tetragonal CaSnO2S (P4/mmm)
functional: r²SCAN
remark: doubtful: it includes the strain energy of another functional's geometry
formation energy from the elements: -1.79 eV per atom